{"formula": "In2Si2S5O", "sg": "Cm, #8", "xc": "SevenNet-l3i5 (machine-learned potential)", "remark": "without LO-TO splitting", "highest-frequency Γ mode without LO–TO splitting [cm^-1]": 773}
{"formula": "ScZnAlSn", "sg": "Pmmm, #47", "xc": "PBEsol", "remark": "without LO-TO splitting", "highest-frequency Γ mode without LO–TO splitting [cm^-1]": 296}
{"formula": "CrPt4", "sg": "I4/m, #87", "xc": "MACE-MPA-0 (machine-learned potential)", "remark": "not the ground state; without LO-TO splitting", "highest-frequency Γ mode without LO–TO splitting [cm^-1]": 167}
{"formula": "anatase-type ZrO2", "xc": "PBEsol", "remark": "without LO-TO splitting", "highest-frequency Γ mode without LO–TO splitting [cm^-1]": 616, "experiment": "ZrO2 (monoclinic, P21/c): highest zone-centre phonon 757 cm⁻¹ (highest Raman-active mode, Raman spectroscopy)"}